- trigonal Hf2 S1 Se3 (P3m1): rev-vdW-DF2 hole mass (harmonic mean over directions) 0.257 m_e, shear modulus (Hill average) 26.67 GPa, Young's modulus (Hill average) 65.05 GPa, elastic constant C11 133.7 GPa, elastic constant C12 26.89 GPa
- Cd5Zn3Te8 (Cm): PBE hole mass (harmonic mean over directions) 0.156 m_e
- trigonal Pb3 S1 Te5 Zn3 (P3m1): r2SCAN hole mass (harmonic mean over directions) 0.381 m_e
- monoclinic Al4 B1 In1 N6 (Cm): PBEsol (remark: doubtful) hole mass (harmonic mean over directions) 0.870 m_e
- Hf3Zr2S10, sheet, +1% uniaxial strain along a shortest lattice vector: r2SCAN hole mass (harmonic mean over directions) 0.279 m_e, energy relative to the unstrained cell 0.911 meV/atom, uniaxial stress, positive in tension 0.812 N/m
- tetragonal Ge1 N8 Si5 (I-4), under biaxial strain of +1.5% in the (001) plane: PBE (remark: doubtful) hole mass (harmonic mean over directions) 1.380 m_e, energy relative to the unstrained cell 4.760 meV/atom
- rhombohedral Al1 In4 P5 (R3m): r2SCAN hole mass (harmonic mean over directions) 0.208 m_e
- monoclinic Ge4 S1 Se2 Te1 (Pm), under biaxial strain of +1% in the (001) plane: r2SCAN+rVV10 hole mass (harmonic mean over directions) 0.370 m_e